DFT results

Within PBEsol, neutral V_{Tl} in TlKCl2 (space group R-3m) (28 atoms per supercell, pure elements as reference) is found to have a formation energy E_f of 2.4 eV.